{"formula": "antifluorite lithium telluride", "xc": "optB86b-vdW", "formation energy [eV per atom]": -1.1, "experiment": "formation enthalpy = -85 kcal/mol, or -1.23 eV/atom (298 K)"}
{"formula": "3R-zirconium dichloride", "xc": "BEEF-vdW, with its ensemble's spread", "formation energy [eV per atom]": -1.8, "experiment": "ZrCl2 (phase not stated): formation enthalpy = -120 kcal/mol, or -1.73 eV/atom (single crystal, 298.15 K)"}